Simulation summary

[r2SCAN] CsMoO3F (Cm): formation energy = -2.44 eV/atom
[r2SCAN+D4] BiSiTe3 (No. 148): formation energy = -0.23 eV/atom